First-principles data

phosphosilicate glass with one P to eight Si (modelled as Si32P4O74), one Cl2 molecule by transition-state theory on PBE0-D3(BJ) on r2SCAN+rVV10 geometries (remark: not checked against measurements; the glass is a bond-switching model; uncertain by an order of magnitude or more; a real film may be far more permeable; in some cells what the saddle joins is unconfirmed, or the top is approximate, as no saddle converged, or the gas only turns or shifts at the saddle) => base-10 logarithm of the dilute-gas permeability P in mol/(m s Pa) at 25 °C, median across 5 cells -42.7, base-10 logarithm of the dilute-gas permeability P in mol/(m s Pa) at 200 °C, median across 5 cells -33.0, base-10 logarithm of the dilute-gas permeability P in mol/(m s Pa) at 400 °C, median across 5 cells -28.0, base-10 logarithm of the dilute-gas permeability P in mol/(m s Pa) at 900 °C, median across 5 cells -22.9
AlMe2Cl adsorbed on TiN(111), with a full layer of NH in the places of the next N, coverage 1.08 × 10¹⁴ cm⁻², molecular state by r2SCAN+rVV10 (remark: an idealized termination; a bond of the surface opens) => slab deformation energy 1.07 eV, E(adsorbate in adsorbed geometry) − E(relaxed free adsorbate) 1.21 eV, interaction energy (E_int) of the distorted fragments, adsorbate and surface -3.78 eV, nonlocal correlation contribution to the adsorption energy (dispersion) -0.44 eV
amorphous-phase InGaZnO4, In atom (bonded to 5 O; to 6 O without the defect; 2.35 Å from the defect) at an O vacancy holding one H (charge +1; as H on metal; the missing O was bonded to 1 In, 2 Ga and 1 Zn; nearest metals Ga at 1.9 Å, Zn at 2.1 Å, In at 2.3 Å, Ga at 2.5 Å and Ga at 2.9 Å) by LAK on r2SCAN geometries (remark: such values missed their lab check, which had only other elements; a learned potential made the glass) => ¹¹⁵In quadrupolar coupling constant C_Q 325 MHz
an intermediate of the gas-phase ligand exchange MoCl4 + AlH3 → MoHCl3 + AlH2Cl, triplet, with both the old and the new bonds by ωB97X-D3(BJ) => entropy minus the summed entropies of the isolated reactants, all at 1 bar and 298 K -129.2 J/(mol K), length of the additional Mo-Al bond between the two reactants 2.96 Å, bond order (Mayer) of the additional Mo···Al bonding interaction between the reactants 0.27, Σq_Hirshfeld (atoms of reactant 1) 0.00 e, α minus β electron population on the first reactant's atoms 1.97
zinc-blende GaAs (F-43m), interstitial Na, in the lowest form on its migration path by HSE (remark: the same calculation in r2SCAN missed its lab check) => relaxation volume ΔV_rel of the +1 charge state, Fermi energy at the valence band edge 16.2 Å³, relaxation volume of the defect with charge +1, electron chemical potential at the CBM 35.0 Å³
electron-attachment-induced cleavage of vapor-phase IrCl(OH) into neutral Ir(OH) and the atomic chlorine anion by B2GP-PLYP-D3(BJ)//ωB97X-D3(BJ) (remark: not checked against measurements) => thermochemical threshold Eth(0 K) 0.45 eV
non-crystalline Ga-Zn oxide of metal composition Ga:Zn = 1:1, O vacancy holding one H (charge 0; as H on metal; the missing O was bonded to 2 Ga and 2 Zn; nearest metals Ga at 1.8 Å, Ga at 1.8 Å, Zn at 2.3 Å, Zn at 2.3 Å and Zn at 3.5 Å) by HSE06 on r2SCAN geometries (remark: not checked against measurements; a learned potential made the glass; this form is never the stable one in HSE06) => second-moment width √M2 of the full In, Ga and H ESR hyperfine envelope 121.9 mT, rms width of the whole ESR spectrum from In, Ga and H hyperfine coupling with the dominant nucleus omitted 2.1 mT, participation ratio (PR) of the spin density as a fraction of a roughly 160-atom cell 0.026
dmap adsorbed on Ni(111), dmap: 1-dimethylamino-2-propoxide by rev-vdW-DF2 => nearest-neighbour O_ads–Ni_surf distance 1.95 Å, nearest-neighbour N_ads–Ni_surf distance 2.18 Å, C–C bond distance in the adsorbate 1.52 Å, internal C-O bond length of the adsorbate 1.44 Å, largest C-N bond length inside the adsorbate 1.49 Å